{"formula": "supported Ag4 cluster on low-cristobalite SiO2(101) covered with OSiMe3 at 2.4 groups/nm² and OH at 2.4 groups/nm²", "case": "not reacted with the substrate", "xc": "r2SCAN+rVV10", "remark": "this method missed its lab check; may include a change of the surface itself; an atom lies within the surface; the flat form isn't level", "E(heaped or upright) − E(flat-lying) [eV]": 0.01}
{"formula": "5-atom Pd cluster on the bare TaC(100) surface", "case": "not reacted with the substrate", "xc": "GGA-PBEsol", "remark": "the same calculation in r2SCAN+rVV10 missed its lab check", "E(heaped or upright) − E(flat-lying) [eV]": -0.02}
{"formula": "a 3-atom Sn cluster on bare TiC(100)", "case": "unreacted with the surface", "xc": "RPBE", "remark": "the same calculation in r2SCAN+rVV10 missed its lab check", "E(heaped or upright) − E(flat-lying) [eV]": 1.71}
{"formula": "a 6-atom Ru cluster on β-Si3N4(10-10) with 4.5 NH2 and 4.5 NH per nm²", "case": "unreacted with the surface", "xc": "r2SCAN+rVV10", "remark": "this method missed its lab check; the flat form isn't level", "E(heaped or upright) − E(flat-lying) [eV]": -3.11}